Computed values

Calculations on the point defect Ge_C in 3C-SiC (q = +2, S = 2/2, without phonon–carrier scattering, n_def = 1×10²⁰ cm⁻³) with PBEsol (partly with r2SCAN force constants) + T-matrix and Boltzmann transport (remark: the same calculation in r2SCAN missed its lab check on dopants that give free carriers; the defect's scattering is probably a little low; leaves out scattering by the defect's spin or reorientation; may not be converged in the phonon mesh; rough, as its electronic state depends on the k-points) yield a κ_L (300 K, defect IFC perturbation only) of 230 W/mK.

Calculations on B on N's site in wurtzite AlN (P63mc) (charge -2, no free-carrier scattering, 1e20 defects/cm³, averaged over directions) with r2SCAN + T-matrix and Boltzmann transport (remark: this method missed its lab check on dopants that give free carriers; the defect's scattering is probably a little low; the change in the bonds probably reaches beyond the atoms calculated) yield a κ_L (300 K, defect IFC perturbation only) of 185 W/mK.

With HSE06 (partly with r2SCAN force constants) + T-matrix and Boltzmann transport, we obtain for the point defect Sb_Al in sapphire (Al2O3) (q = +2, defect density 1×10²⁰ cm⁻³, without phonon-carrier scattering, orientational average) (remark: the same calculation in r2SCAN missed its lab check on dopants that give free carriers) a κ_L (300 K, defect mass perturbation only) of 28.7 W/mK.